Computed values

Formula & Symmetry & Theory & Formation energy [eV per atom] \\
\hline
C12H10CrO6 & P21, no. 4 & r2SCAN+rVV10 & -0.36 \\